First-principles data

- Cs2PdSeTe (Cm, no. 8), As on the Te site (AsTe), 1 in every 7 substituted: r2SCAN meta-GGA ΔE_sub 1.31 eV
- Ca2MgSe3 (Immm, no. 71), P on the Se site (PSe) (site 2 of 2), 1 in every 15 substituted: DFT (PBEsol) ΔE_sub 2.87 eV